{"formula": "AlN (aluminum nitride)", "case": "Zr_Al–V_Al pair, charge -1, spin 1/2, about C1 symmetry, nucleus: Al with 4 N at 1.87 to 1.89 Å, 1.87 Å from the atom with the most spin", "xc": "DD-PBE0 on HSE06 geometries", "remark": "the sign means little, as η is near 1", "²⁷Al quadrupolar coupling constant [MHz]": -3.24}